First-principles data

1. lithium niobite (LiNbO2): HSEsol theoretical widest gap near the Fermi level 2.463 eV, theoretical gap between filled and empty levels 2.463 eV
2. monoclinic aluminum titanium oxide Al4TiO8 (C2/m), Zn_Al defect (4-fold site), 1/12 substitution: r²SCAN theoretical widest gap near the Fermi level 2.752 eV, theoretical gap between filled and empty levels 0.079 eV
3. rutile TiO2 (P42/mnm), Se substituting for O, 1 in 32: GW (G0W0@r2SCAN) theoretical widest gap near the Fermi level 2.825 eV, theoretical gap between filled and empty levels 2.825 eV; vs experiment: undoped TiO2 (rutile, P42/mnm): band gap 3.05 eV (crystalline)
4. trigonal Ca-Mn-Bi compound CaMn2Bi2 (P-3m1), Ag_Mn defect, 1/12 substitution: HSE (remark: doubtful: the moment doesn't fit the electron count, so bands are partly filled on this k-mesh) theoretical widest gap near the Fermi level 0.726 eV, theoretical gap between filled and empty levels 0.000 eV, net spin moment of the cell 5 μB, largest spin moment on one atom 4.446 μB
5. tetragonal silicon disulfide, Ga_Si defect, 1/8 substitution: HSE theoretical widest gap near the Fermi level 4.064 eV, theoretical gap between filled and empty levels 0.051 eV, largest spin moment on one atom 0.090 μB
6. monoclinic rubidium potassium gold antimonide RbKAuSb (P21/m), Ba_Rb defect, 1/8 substitution: GGA-PBEsol theoretical widest gap near the Fermi level 0.834 eV, theoretical gap between filled and empty levels 0.000 eV
7. tetragonal hafnium zirconium oxide HfZr3O8 (I-42m), Li_i^× defect, 24-atom simulation cell: DD-r2SCANH (remark: doubtful: a hybrid seldom loses a moment, so this one has probably kept a false state from its start) theoretical widest gap near the Fermi level 5.168 eV, theoretical gap between filled and empty levels 0.000 eV, net spin moment of the cell 0.000 μB, largest spin moment on one atom 0.000 μB
8. orthorhombic lithium oxide (Pnma), P_O defect, 12.5% P substitution: HISS theoretical widest gap near the Fermi level 1.839 eV, theoretical gap between filled and empty levels 1.252 eV, net spin moment of the cell 1 μB, largest spin moment on one atom 0.466 μB; vs experiment: undoped Li2O (Fm-3m): band gap 8.0 eV (single crystal)
9. HgSbTeI (Cm), Ga substituting for Hg, 1 in 6: r²SCAN theoretical widest gap near the Fermi level 0.339 eV, theoretical gap between filled and empty levels 0.000 eV
10. chalcopyrite CuGaTe2 (I-42d): sX-LDA theoretical widest gap near the Fermi level 1.429 eV, theoretical gap between filled and empty levels 1.429 eV; vs experiment: band gap 1.18 eV (chalcopyrite)
11. cubic cesium rubidium mercury telluride CsRbHgTe (F-43m): r2SCAN+D4 theoretical widest gap near the Fermi level 2.235 eV, theoretical gap between filled and empty levels 2.235 eV
12. PtN2 (Pa-3), Au substituting for Pt, 1 in 8: HSE theoretical widest gap near the Fermi level 1.191 eV, theoretical gap between filled and empty levels 0.000 eV
13. monoclinic AlGa7P2Sb6 (Cm): B3LYP theoretical widest gap near the Fermi level 0.231 eV, theoretical gap between filled and empty levels 0.231 eV
14. 2H-CuScO2 (P63/mmc), W_Sc defect, 1/8 substitution: r²SCAN theoretical widest gap near the Fermi level 1.011 eV, theoretical gap between filled and empty levels 1.011 eV; vs experiment: undoped CuScO2 (phase not stated): optical gap 3.3 eV
15. triclinic MnSb2S4 (P-1): HSEsol (remark: not the ground state) theoretical widest gap near the Fermi level 1.626 eV, theoretical gap between filled and empty levels 1.626 eV, largest spin moment on one atom 4.531 μB; vs experiment: MnSb2S4 (phase not stated): band gap 1.0 eV (600 to 750 K, thermal gap, electrical conductivity)
16. rhombohedral Zn7S6Te (R3m), V_S^× defect (site 3 of 6), 42-atom simulation cell: r²SCAN theoretical widest gap near the Fermi level 0.442 eV, theoretical gap between filled and empty levels 0.442 eV
17. monoclinic Zn2Cd3Se2Te3 (Cm): GW (G0W0@r2SCAN) theoretical widest gap near the Fermi level 1.325 eV, theoretical gap between filled and empty levels 1.325 eV
18. Hg3ZnS4 (P-43m), Cd substituting for Zn, 1 in 4: r²SCAN theoretical widest gap near the Fermi level 0.350 eV, theoretical gap between filled and empty levels 0.350 eV
19. monoclinic barium phosphide BaP3 (C2/m), Sb_P defect (3-fold site), 1/24 substitution: DD-r2SCANH theoretical widest gap near the Fermi level 1.297 eV, theoretical gap between filled and empty levels 1.297 eV
20. trigonal cadmium zinc sulfide Cd3ZnS4 (P3m1): DD-RSH-CAM theoretical widest gap near the Fermi level 2.793 eV, theoretical gap between filled and empty levels 2.793 eV
21. K2LaO6I (Fm-3m), N substituting for O, 16.7% N: WC theoretical widest gap near the Fermi level 1.359 eV, theoretical gap between filled and empty levels 0.000 eV
22. antifluorite Mg2Ge (Fm-3m): HSE03 theoretical widest gap near the Fermi level 0.387 eV, theoretical gap between filled and empty levels 0.387 eV; vs experiment: band gap 0.54 eV (antifluorite, 298 K)
23. orthorhombic BaO6Cl2 (Fdd2), S_Cl defect, 1/8 substitution: HSE theoretical widest gap near the Fermi level 3.382 eV, theoretical gap between filled and empty levels 3.096 eV, net spin moment of the cell 1 μB, largest spin moment on one atom 0.145 μB
24. hexagonal Sr7H12Br2 (P-6), V_Br^× defect (15-fold site), 63-atom simulation cell: HSE theoretical widest gap near the Fermi level 2.583 eV, theoretical gap between filled and empty levels 1.199 eV, net spin moment of the cell 1 μB, largest spin moment on one atom 0.013 μB